| compound | symmetry | system | method | remark | ΔE_sub [eV] |
|---|---|---|---|---|---|
| trigonal ordered Zr0.25Ti0.75V2 | P3m1 | Hf at the Ti position (Hf_Ti) (next to 1 Ti, 12 V and 3 Zr), 1 of 9 replaced | r2SCAN+SOC | doubtful: it includes the strain energy of another functional's geometry | -0.31 |
| cubic InOsBa2O6 | Fm-3m | La at the Ba position (La_Ba), 1 of 8 replaced | MACE-MPA-0 (machine-learned potential) | not the ground state | -1.42 |
| stannite-type HgCu2GeS4 | - | Pt at the Cu position (Pt_Cu), 1 of 8 replaced | PET-OMat-S (machine-learned potential) | - | 1.43 |
| trigonal TiZrHfTe6 | P3m1 | Bi at the Hf position (Bi_Hf), 1 of 4 replaced | rVV10 | - | 2.67 |
| orthorhombic Ag3PS4 | Pmn21 | Ca at the Ag position (Ca_Ag) (site 2 of 2), 1 of 12 replaced | r2SCAN | - | -2.20 |
| trigonal Bi3Te2S | P-3m1 | Co at the Bi position (Co_Bi) (next to 6 Te), 1 of 18 replaced | LDA | doubtful: it includes the strain energy of another functional's geometry | 1.37 |
| tetragonal AgSc2Si2 | P4/mbm | Er at the Sc position (Er_Sc), 1 of 12 replaced | PBEsol | - | 0.33 |
| rock-salt ScN | Fm-3m | La at the Sc position (La_Sc), 1 of 16 replaced | MACE-MPA-0 (machine-learned potential) | - | 3.07 |